First-principles data

Task: estimate the DFT (r2SCAN) result for Hf2PdPt (Pmn21).
Answer: absorption cross section per unit volume of a small sphere in water from 400 to 700 nm 17 μm²/μm³ and absorption cross section per unit volume of a small sphere in water from 700 to 1350 nm 5.8 μm²/μm³

Task: estimate the DFT (r2SCAN) result for tetragonal Hf2MoZn (#123).
Answer: absorption cross section per unit volume of a small sphere in water from 400 to 700 nm 11 μm²/μm³ and absorption cross section per unit volume of a small sphere in water from 700 to 1350 nm 6.1 μm²/μm³

Task: estimate the DFT (r2SCAN) result for rhombohedral Au2Pd7Sr3 (#166).
Answer: absorption cross section per unit volume of a small sphere in water from 400 to 700 nm 19 μm²/μm³ and absorption cross section per unit volume of a small sphere in water from 700 to 1350 nm 4.2 μm²/μm³

Task: estimate the DFT (r2SCAN) result for tetragonal La2Pd4Si3Zn (#115).
Answer: absorption cross section per unit volume of a small sphere in water from 400 to 700 nm 24 μm²/μm³ and absorption cross section per unit volume of a small sphere in water from 700 to 1350 nm 7.2 μm²/μm³